At the r2SCAN+rVV10//rev-vdW-DF2 level, surface dissociation of adsorbed I2 to 2 adsorbed I atoms on the silicon-terminated (10-12) facet of TaSi₂ (remark: not checked against measurements; the surface itself rearranges) shows a reaction energy E_rxn, non-interacting separate adsorbates of -2.81 eV.

At the binary-encounter-Bethe (BEB) theory on Hartree-Fock orbitals with an ωB97M-V threshold level, gaseous InH3(NCMe) (name: (acetonitrile)trihydridoindium) (remark: not checked against measurements) shows a rate coefficient for ionization by electron impact (Maxwell–Boltzmann distribution, k_BT_e = 2 eV) of 4.8e-16 m³/s, a rate coefficient for ionization by electron impact (Maxwell–Boltzmann distribution, k_BT_e = 3 eV) of 3.3e-15 m³/s, a rate coefficient for ionization by electron impact (Maxwell–Boltzmann distribution, k_BT_e = 5 eV) of 1.8e-14 m³/s and a rate coefficient for ionization by electron impact (Maxwell–Boltzmann distribution, k_BT_e = 10 eV) of 8.5e-14 m³/s.

According to PBEsol, polar orthorhombic (Pca21) Hf₀.₅Zr₀.₅O₂ with La on 6.25% of the cation sites and compensating vacancies on 1.56% of the O sites (εxx = εyy = -2% referred to the polar phase's (111) plane, this phase's own lowest-energy orientation, one SQS realization, Hf₁₅Zr₁₅La₂O₆₃) (remark: not checked against measurements) has an energy difference from the polar Pca2_1 film, E − E_film(Pca2_1) of 0.0 meV per formula unit.

At the HSE06 on r2SCAN+rVV10 geometries level, a free-standing (001) film of 6 cation layers cut from monoclinic (P21/c) HfO2 (at -1.5% biaxial strain, bare) (remark: not checked against measurements; the k-mesh can miss a band edge) shows a χ (bulk CBM, two-surface average) of 2.96 eV.

According to r2SCAN+rVV10 on rescaled rev-vdW-DF2 geometries, a layer of atomic O on the Al/Rh-terminated RhAl(110) surface (10.6 oxygen atoms per square nanometer) (remark: the same calculation in rev-vdW-DF2 missed its lab check on pure metals; the layer reconstructs the surface, and other reconstructions may be lower) has a mean adsorption energy per O atom (O taken from gaseous H2O minus H2, negative if exothermic) of -0.64 eV.

At the rev-vdW-DF2 level, the reaction Al(CH3CH(CH2)CH3)3* → Al(CH3CH(CH2)CH3)2* + CH3CH(CH2)CH3* on Al/Ni-terminated NiAl(110) precovered with 1.8 (Cp) per nm² (periodic surface cell of 1.64 square nanometres) (remark: this method missed its lab check on clean surfaces' barriers; the saddle has no imaginary mode on a rigid slab; getting through the layer probably has a higher barrier; it binds differently on the clean surface) shows a transition-state destabilisation relative to the clean surface, both energies referenced to the gas (positive = less stable) of 0.41 eV.

At the rev-vdW-DF2 level, zirconium incorporated at one Si lattice site 4.4 Å beneath the Si-terminated (112) surface of MoSi₂ (tetragonal) shows a vertical position of Zr above the clean surface's outermost atoms of -3.89 Å, a Δr(Zr) relative to the lattice site of 0.46 Å, a Zr–Mo NN distance of 2.59 Å, a Zr–Si NN distance of 2.68 Å, a net Bader charge of Zr of 1.22 e and a maximum displacement of the host atoms of 0.54 Å.

At the PBEsol (partly with r2SCAN force constants) + T-matrix and Boltzmann transport level, the Hf_C defect in zinc blende silicon carbide (neutral, Hf relaxed off-center, resembling a vacancy-interstitial pair) (remark: the same calculation in r2SCAN missed its lab check; may not be converged in the phonon mesh; from a small supercell, whose images affect the defect strongly) shows a lattice contribution to the thermal conductivity at 300 K with 1 × 10¹⁷ defects per cm³ of 478 W/m-K, a κph (T = 300 K, n_def = 1 × 10¹⁸ cm⁻³) of 447 W/m-K, a κ_lat(300 K) at a defect concentration of 1×10¹⁹ cm⁻³ of 311 W/m-K and a κ_latt(300 K) at a defect concentration of 1×10²⁰ cm⁻³ of 113 W/m-K.